First-principles data

PtThLu [Fmmm]
functional: the learned potential PET-OMATPES
relative energy ΔE of the lowest-energy competitor found (crystal = 0, energies and relaxed geometries from the same ML force field): -118 meV/atom

TaTlK<sub>2</sub>S<sub>4</sub> [I-42m]
functional: r²SCAN+rVV10
V/N: 28.1 Å³/atom